Calculated properties

Crystal  System  Theory  Remark  Dissociation energy D_0 [eV]
gas-phase bond cleavage in CClBr⁻ yielding CBr + Cl⁻  -  ωB97M-V//ωB97X-D3(BJ)  not checked against measurements  1.56
gas-phase dissociation NEtMe⁻ → NEt⁻ + CH3  parent molecule: ethylmethylaminyl radical  ωB97M-V//ωB97X-D3(BJ)  not checked against measurements  3.49
gas-phase bond cleavage in OsH₂⁻ yielding OsH + H⁻  -  ωB97M-V//ωB97X-D3(BJ)  not checked against measurements  3.40
MoOS₂⁻(g) → MoS₂⁻(g) + O(g)  -  ωB97M-V//ωB97X-D3(BJ)  not checked against measurements; unsure, as CCSD(T) disagrees  6.63
gas-phase dissociation Mg(OH)(OiPr)⁺ → Mg(OH)⁺ + OiPr  -  ωB97M-V//ωB97X-D3(BJ)  not checked against measurements  2.57
gas-phase dissociation Al(acac)3⁺ → Al(acac)2⁺ + acac  acac: acetylacetonato  ωB97M-V//ωB97X-D3(BJ)  not checked against measurements  1.49
the gas-phase dissociation GaMe(vinyl)⁻ → Ga(vinyl) + CH3⁻  -  ωB97M-V//ωB97X-D3(BJ)  not checked against measurements  2.45
cleavage of free NOI⁺ into NO and I with the charge retained on the I fragment  -  ωB97M-V//ωB97X-D3(BJ)  not checked against measurements  1.75
cleavage of free PdOBr⁺ into PdO and Br with the charge retained on the Br fragment  -  ωB97M-V//ωB97X-D3(BJ)  not checked against measurements; a ground state's spin is unsure; spin-contaminated  4.10
breakup of the free negative ion MgI⁻ into atomic magnesium and I⁻  -  ωB97M-V//ωB97X-D3(BJ)  not checked against measurements  0.57
gas-phase dissociation MoCl4(OEt)⁻ → MoCl4⁻ + OEt  -  ωB97M-V//ωB97X-D3(BJ)  not checked against measurements; a structure keeps a stray imaginary mode  3.01
gas-phase elimination of atomic hydrogen from SiH(NH₂)₃⁺ yielding Si(NH₂)₃⁺  -  ωB97M-V//ωB97X-D3(BJ)  not checked against measurements  0.56
removal of a neutral CO fragment from Ir(CO)₄⁺ in vacuum to leave Ir(CO)₃⁺  -  ωB97M-V//ωB97X-D3(BJ)  not checked against measurements; far from the other functionals  2.17
gas-phase dissociation SnHMe⁺ (rearranged) → SnMe⁺ + H  -  ωB97M-V//ωB97X-D3(BJ)  not checked against measurements  2.18
the gas-phase dissociation WCp(NO)⁺ → WCp + NO⁺  -  ωB97M-V//ωB97X-D3(BJ)  not checked against measurements; spin-contaminated; a ground state's spin is unsure; a structure keeps a stray imaginary mode  6.45
gas-phase dissociation TiF4(NHMe2)⁺ (in loosely held pieces) → TiF3(NHMe2)⁺ + F  -  ωB97M-V//ωB97X-D3(BJ)  not checked against measurements  3.41
the gas-phase dissociation isoprene⁺ → CH2CHC(CH2)2 + H⁺  parent molecule: 2-methyl-1,3-butadiene  ωB97M-V//ωB97X-D3(BJ)  not checked against measurements  8.72
the gas-phase dissociation TiF4(py)⁺ (in loosely held pieces) → TiF3(py)⁺ + F  py: pyridine  ωB97M-V//ωB97X-D3(BJ)  not checked against measurements  2.16
removal of a neutral NO fragment from Rh(CO)(NO)⁺ in vacuum to leave Rh(CO)⁺  -  ωB97M-V//ωB97X-D3(BJ)  not checked against measurements; unsure, as CCSD(T) disagrees; the double hybrid and the other functionals disagree  1.34
gas-phase dissociation TaF5(OMe2)⁻ → TaF4(OMe2)⁻ (as loosely held pieces) + F  -  ωB97M-V//ωB97X-D3(BJ)  not checked against measurements  5.44
gas-phase dissociation Htriaz⁻ → (CH3)2CHNN⁻ (as loosely held pieces) + NHiPr  parent molecule: 1,3-diisopropyltriazene  ωB97M-V//ωB97X-D3(BJ)  not checked against measurements; more diffuse functions might bind the anion more; the ion is at best metastable  0.70
gas-phase reaction SnH(CF₃)⁻ → SnH + CF₃⁻  -  ωB97M-V//ωB97X-D3(BJ)  not checked against measurements  2.29
gas-phase bond cleavage in TeOF₂⁻ yielding TeF₂ + O⁻  -  ωB97M-V//ωB97X-D3(BJ)  not checked against measurements  4.84
the gas-phase dissociation CHI⁻ → CH⁻ + I  -  ωB97M-V//ωB97X-D3(BJ)  not checked against measurements  3.07
SiH₂(NCO)⁻(g) → SiH(NCO)⁻(g) + H(g)  -  ωB97M-V//ωB97X-D3(BJ)  not checked against measurements  3.25
gas-phase dissociation BCl3(OMe2)⁺ → BCl3 + Me2O⁺  -  ωB97M-V//ωB97X-D3(BJ)  not checked against measurements  0.44
gas-phase dissociation BCl3(PMe3)⁺ (in loosely held pieces) → BCl2(PMe3) + Cl⁺  -  ωB97M-V//ωB97X-D3(BJ)  not checked against measurements  8.94
the gas-phase dissociation FeO(OH)⁻ → FeO⁻ + OH  -  ωB97M-V//ωB97X-D3(BJ)  not checked against measurements; unsure, as CCSD(T) disagrees; spin-contaminated  4.40
gas-phase reaction SnCl₂(NH₂)⁻ → SnCl₂⁻ + NH₂  -  ωB97M-V//ωB97X-D3(BJ)  not checked against measurements  3.08
the gas-phase dissociation SnMe3(OH)⁻ → SnMe2(OH) + CH3⁻  -  ωB97M-V//ωB97X-D3(BJ)  not checked against measurements; the ion is at best metastable  2.47
gas-phase dissociation ZnCl(StBu)⁻ → ZnCl⁻ + StBu  -  ωB97M-V//ωB97X-D3(BJ)  not checked against measurements  2.08
gas-phase dissociation GaMe(OH)2⁺ → Ga(OH)2⁺ + CH3  -  ωB97M-V//ωB97X-D3(BJ)  not checked against measurements  1.00